Formula	System	Functional	Remark	Result
a-SiBCN (8 at.% H, Si28B24N54C8H10 supercell)	one NO molecule	r2SCAN on r2SCAN+rVV10 geometries	not checked against measurements; the glass is a bond-switching model; the search can miss sites where the gas takes an electron or reacts; for the intact gas, which may also react with the glass; may be too low, as a cell with no path isn't counted; in some cells what the saddle joins is unconfirmed, or the barrier is only a lower bound for its path, or the top is approximate, as no saddle converged	barrier to permeation (highest point of the easiest path through the glass, relative to the free gas, median over 4 cells) 0.98 eV
a-Ga2O3	one triplet O2 molecule, closest guest–host pair O···Ga at 2.14 Å, in one cell's bottleneck centred 2 Å from the nearest atom of the glass without the guest	PBE0-D3(BJ) on r2SCAN+rVV10 geometries	not checked against measurements; a learned potential made the glass; bonds of the glass change; the search can miss sites where the gas takes an electron or reacts; the gas only turns or shifts at the saddle; a lower path may be missing	barrier to permeation (highest point of the easiest path through the glass, relative to the free gas) 4.18 eV; barrier to diffusion (highest point of the easiest path through the glass, relative to the lowest site) 3.29 eV
a-MgSiO3	one Ne atom, at one cell's bottleneck, in a ring of 2 Mg, 3 Si and 5 O atoms, centred 2.03 Å from the nearest atom of the undisturbed glass, closest contact Ne to O 2.31 Å	PBE0-D3(BJ) on r2SCAN+rVV10 geometries	not checked against measurements; a learned potential made the glass; bonds of the glass change	barrier to permeation (highest point of the easiest path through the glass, relative to the free gas) 1.52 eV; barrier to diffusion (highest point of the easiest path through the glass, relative to the lowest site) 1.41 eV
a-TiSi2O6	one H2O molecule, at one cell's bottleneck, in a ring of 3 Ti, 6 Si and 9 O atoms, centred 2.05 Å from the nearest atom of the undisturbed glass, closest contact H to O 1.85 Å	r2SCAN+rVV10	not checked against measurements; a learned potential made the glass; bonds of the glass change; a lower path may be missing	barrier to permeation (highest point of the easiest path through the glass, relative to the free gas) 0.20 eV; barrier to diffusion (highest point of the easiest path through the glass, relative to the lowest site) 1.78 eV; zero-point correction to the barrier to permeation 0.09 eV
a-Y2Si2O7	one H2O molecule, closest guest–host pair H···O at 1.55 Å, in one cell's bottleneck centred 1.05 Å from the nearest atom of the glass without the guest	rev-vdW-DF2 on r2SCAN+rVV10 geometries	not checked against measurements; a learned potential made the glass; bonds of the glass change; for the intact gas, which may also react with the glass; what the saddle joins is unconfirmed; the barrier is only a lower bound for its path; a lower path may be missing	barrier to permeation (highest point of the easiest path through the glass, relative to the free gas) 1.36 eV; barrier to diffusion (highest point of the easiest path through the glass, relative to the lowest site) 2.28 eV
a-ZnSnO3	one H2 molecule, closest guest–host pair H···O at 1.85 Å, in one cell's bottleneck centred 1.52 Å from the nearest atom of the glass without the guest	PBE0-D3(BJ) on r2SCAN+rVV10 geometries	not checked against measurements; a learned potential made the glass; bonds of the glass change; for the intact gas, which may also react with the glass; one of the path's saddles is unconfirmed, so the barrier may be too low; a lower path may be missing	barrier to permeation (highest point of the easiest path through the glass, relative to the free gas) 1.58 eV; barrier to diffusion (highest point of the easiest path through the glass, relative to the lowest site) 1.46 eV